Computed values

* strontium hydride fluoride [F-43m, no. 216], -0.75% (001) biaxial strain: DFT-PBEsol volume per atom 15.9 Å^3/atom